(2×1) Si(100) with one hydrogen atom chemisorbed on each atom of the surface dimers, etch step H2O2(g) → H2O (near the surface, with no covalent bond to it) + O (on a further Si and a further Si), with the surface's Si-Si parted (the first reaction of H2O2 near the Si-Si dimer bond of (*Si)2(*SiH)SiH; biaxially strained by -2%), simulation cell of 1.14 nm² | HSE06-D3(BJ)//r2SCAN+rVV10 (remark: its k-points omit Γ, so the gap may be too wide) | computed gap of the thin slab with its surface states (before the step): 2.12 eV | highest occupied level of the slab (before the step, relative to vacuum): -5.30 eV | lowest unoccupied level of the slab (before the step, relative to vacuum): -3.18 eV | computed gap of the thin slab with its surface states (at the transition state): 1.53 eV | computed gap of the thin slab with its surface states (with the products adsorbed): 2.08 eV
4H-SiC(0001):H (1 H per top Si), etch step (*C)2Si(OH)2 + H2O(g) + H2O(g) → (*C)Si(OH)3 + *CH + H2O(g) (H2O breaking the Si-C back bond, with a second H2O as the proton's relay; once the site has reacted with 1 H2O), simulation cell of 0.98 nm² | HSE06-D3(BJ)//r2SCAN+rVV10 (remark: on the hexagonally stacked one of this polytype's two terraces) | computed gap of the thin slab with its surface states (before the step): 3.38 eV | highest occupied level of the slab (before the step, relative to vacuum): -6.29 eV | lowest unoccupied level of the slab (before the step, relative to vacuum): -2.91 eV | computed gap of the thin slab with its surface states (after the step, with any gaseous product gone): 3.42 eV | highest occupied level of the slab (after the step, with any gaseous product gone, relative to vacuum): -6.05 eV | lowest unoccupied level of the slab (after the step, with any gaseous product gone, relative to vacuum): -2.63 eV
hydrogen-terminated 4H-SiC(11-20) surface, neutral O atom on C's site, in-plane supercell area of 1.07 nm² | r2SCAN+rVV10 (remark: its k-points omit Γ, so the gap may be too wide; the dopant has lost some of that site's bonds) | computed gap of the thin slab with its surface states (with O in the third atomic layer): 2.46 eV
hydroxylated α-Al2O3(0001) slab carrying 15.3 bridging OH groups per square nanometre, reaction O-H* + Ti(C5Me5)(OMe)3 → O-Ti(C5Me5)(OMe)2* + MeOH (first ligand exchange), in-plane supercell area of 1.37 nm² | HSE06-D3(BJ)//r2SCAN+rVV10 (remark: other bonds change too) | computed gap of the thin slab with its surface states (after the step, with any gaseous product gone): 4.28 eV | highest occupied level of the slab (after the step, with any gaseous product gone, relative to vacuum): -5.38 eV | lowest unoccupied level of the slab (after the step, with any gaseous product gone, relative to vacuum): -1.10 eV
bare amorphous InGaZnO4, reaction WF6 → WF5* + F* (dissociative adsorption), 1.16 nm² cell | HSE06-D3(BJ)//r2SCAN+rVV10 (remark: one patch of a glass that a learned potential made) | computed gap of the thin slab with its surface states (before the step): 2.99 eV | highest occupied level of the slab (before the step, relative to vacuum): -8.02 eV | lowest unoccupied level of the slab (before the step, relative to vacuum): -5.03 eV
GaP(110) (clean surface), reaction H2S(g) → SH* + H* (dissociative adsorption; SH goes to the Ga atom and H to the P atom) at two bonded surface atoms (bare Ga and bare P), in-plane supercell area of 1.25 nm² | r2SCAN+rVV10 (remark: its k-points omit Γ, so the gap may be too wide) | computed gap of the thin slab with its surface states (before the step): 1.87 eV | computed gap of the thin slab with its surface states (at the transition state): 1.93 eV | computed gap of the thin slab with its surface states (with the products adsorbed): 1.85 eV
clean monoclinic ZrO2(001) surface, etch step *OH + *OH → *O + H2O(g) (H2O forming from OH and a neighbouring OH; once the site has reacted with 2 HCl), simulation cell of 1.07 nm² | HSE06-D3(BJ)//r2SCAN+rVV10 (remark: the surface is metastable, as it has a lower form) | computed gap of the thin slab with its surface states (at the transition state): 4.69 eV | computed gap of the thin slab with its surface states (after the step, with any gaseous product gone): 5.07 eV | highest occupied level of the slab (after the step, with any gaseous product gone, relative to vacuum): -8.74 eV | lowest unoccupied level of the slab (after the step, with any gaseous product gone, relative to vacuum): -3.67 eV
Si0.5Ge0.5(100)-(2×1), with one H on each dimer atom, etch step (*Ge)SiH3 + *Ge-H → *Ge + *Ge + SiH4(g) (SiH4 leaving, with a neighbour's H; once the site has reacted with 2 H2), at the Si that starts bonded to H at 1.48, H at 1.48, H at 1.49 and Ge at 2.39 Å, whose 2.39 Å bond breaks, 1.22 nm² cell | HSE06-D3(BJ)//r2SCAN+rVV10 (remark: its k-points omit Γ, so the gap may be too wide; may include the relief of strain in an etched pit; one random arrangement of the alloy) | computed gap of the thin slab with its surface states (after the step, with any gaseous product gone): 1.06 eV | highest occupied level of the slab (after the step, with any gaseous product gone, relative to vacuum): -5.34 eV | lowest unoccupied level of the slab (after the step, with any gaseous product gone, relative to vacuum): -4.28 eV
α-cristobalite SiO2(101) with 4.9 single silanols per nm², reaction O-AlMe(OiPr)* + NH3 → O-AlMe(NH2)* + iPrOH (co-reactant's ligand exchange; following O-H* + AlMe2(OiPr) → O-AlMe(OiPr)* + CH4; the grafted Al is bonded to one O and one OH of the surface), 1.63 nm² cell | HSE06-D3(BJ)//r2SCAN+rVV10 | computed gap of the thin slab with its surface states (before the step): 6.21 eV | highest occupied level of the slab (before the step, relative to vacuum): -7.51 eV | lowest unoccupied level of the slab (before the step, relative to vacuum): -1.30 eV | computed gap of the thin slab with its surface states (at the transition state): 6.40 eV
monolayer MoS2 with top-side S vacancies at one per 16 top S sites, etch step SF4(g) → F (on 3 Mo) + SF3 (near the surface, with no covalent bond to it) (SF4 breaking its S-F bond), simulation cell of 1.40 nm² | HSE06-D3(BJ)//r2SCAN+rVV10 (remark: its electronic state is in doubt; its k-points omit Γ, so the gap may be too wide; the path was followed in a higher electronic state) | computed gap of the thin slab with its surface states (with the products adsorbed): 0.42 eV
amorphous Si3N4 with NH2 and NH surface densities of 4.3 and 4.3 nm⁻², etch step (*N)3Si(OH) + H2O(g) → (*N)2Si(OH)2 + *NH (H2O breaking the Si-N back bond), Si center, neighbors before reaction O (1.65 Å), N (1.74 Å), N (1.75 Å) and N (1.77 Å), scission of the 1.77 Å bond, 1.16 nm² cell | HSE06-D3(BJ)//r2SCAN+rVV10 (remark: one patch of a glass that a learned potential made; one site of one small amorphous model; the surface is metastable, as it has a lower form) | computed gap of the thin slab with its surface states (before the step): 4.47 eV | highest occupied level of the slab (before the step, relative to vacuum): -5.33 eV | lowest unoccupied level of the slab (before the step, relative to vacuum): -0.86 eV | computed gap of the thin slab with its surface states (at the transition state): 4.59 eV
Ge(111) with a single hydrogen atom chemisorbed on each first-layer germanium atom, etch step (*Ge)3GeH + MeOH(g) → (*Ge)3Ge(OCH3) + H2(g) (MeOH replacing H), simulation cell of 1.25 nm² | HSE06-D3(BJ)//r2SCAN+rVV10 (remark: its k-points omit Γ, so the gap may be too wide) | computed gap of the thin slab with its surface states (before the step): 1.82 eV | highest occupied level of the slab (before the step, relative to vacuum): -4.87 eV | lowest unoccupied level of the slab (before the step, relative to vacuum): -3.05 eV | computed gap of the thin slab with its surface states (at the transition state): 1.82 eV | computed gap of the thin slab with its surface states (after the step, with any gaseous product gone): 1.82 eV | highest occupied level of the slab (after the step, with any gaseous product gone, relative to vacuum): -4.86 eV